With r²SCAN, we obtain for interstitial H in a non-crystalline In-W-Zn mixed oxide (In:W:Zn = 3:1:2 by moles of metal) (number of atoms: 155, sample index: 6, Fermi level: CBM, reference: ½H2) (remark: a learned potential made the glass; the activation energy is too high, to judge by measurements on In-Ga-Zn oxides) a lowest formation energy plus long-range migration barrier (charge +1) of 0.43 eV.

With HSE, we obtain for interstitial H in a non-crystalline In-Al-Zn mixed oxide (In:Al:Zn = 3:1:2 by moles of metal) (number of atoms: 154, sample index: 6, Fermi level: CBM, reference: ½H2) (remark: a learned potential made the glass; the activation energy is too high, to judge by measurements on In-Ga-Zn oxides) a lowest formation energy plus long-range migration barrier (charge +1) of 0.16 eV.